First-principles data

1. Li2MnF6 (space group P4_2/mnm, No. 136), temperature: 300: Boltzmann equation in PET-OMat, on a structure that the potential relaxed and DFT didn't MLIP-predicted mean relative line width of the phonon modes at 300 K from the Peierls-Boltzmann equation 8.07 %
2. calcite-type VBO3 (space group R-3c, No. 167): r2SCAN+U+rVV10 formation energy -2.64 eV per atom
3. Ni12Al6Sb (space group R-3, No. 148): r2SCAN formation energy -0.41 eV per atom
4. Y2O2Te (space group I4/mmm, No. 139), temperature: 300, grain: 20: Boltzmann equation in PET-MAD, on a structure that the potential relaxed and DFT didn't wave-like tunneling fraction of κ_L at 300 K from the Boltzmann transport equation with a machine learning potential 1.16 %, 4ph share of the total scattering rate of heat-carrying phonons at 300 K (phonon BTE with an ML potential) 9.7 %, thermal-conductivity-weighted median phonon mean free path at 300 K from the BTE with a machine-learning interatomic potential 20.1 nm, κ_L along a at 300 K (MLIP, BTE) 14.03 W/(m·K), phononic thermal conductivity κ_ph parallel to the crystallographic b axis at 300 K from the BTE with a machine learning potential (MLP) 14.03 W/(m·K), κ_L,c(300 K) from MLIP + phonon BTE 5.13 W/(m·K)
5. VSi2O6 (space group C2/c, No. 15): r2SCAN+U (remark: the magnetic order is undecided) magnetic moment 0.11 μB per atom
6. TiTaCN (space group P4/mmm), spin-orbit: if heavy: Eliashberg theory (on r2SCAN's linear response, with PBEsol's spin-orbit correction) coherence length ξ of the defect-free superconductor from r2SCAN, with any correction for spin-orbit interaction 39 nm, superconducting gap variation across the Fermi surface (r2SCAN, SOC-corrected where applicable) 32 %, λ⟨ω²⟩ (r2SCAN, with any SOC correction) 1232 meV²
7. Na2TaNbO4 (space group Pmma, No. 51): r2SCAN average volume per atom 10.9 Å^3/atom
8. ordered Ge0.75Si0.25O2(100) slab (space group Immm, No. 71): r2SCAN γ_surf 1.19 J/m²
9. Mg3B4F2 (space group P-3m1, No. 164): vdW-DF3-opt2 average volume per atom 10.4 Å^3/atom
10. Ba2MgP2 (space group Pnma, No. 62): r2SCAN theoretical density 3.85 g/cm^3, energy above the convex hull of competing phases 84 meV/atom, cohesion energy 3.64 eV per atom
11. ZnGa6SiAs8 (space group F-43m, No. 216), wavelength: 850, thickness: 600, diameter: 5, bias: 1.2, gap: HSE06, bands: hse06: AMSET (on HSE06's bands) electron mobility in the photodiode 3250.8 cm2/V·s, photodiode hole mobility μ_h 327.4 cm2/V·s
12. GeSbTe3 (space group R-3): HSE06 calculated VBM–CBM gap 0.73 eV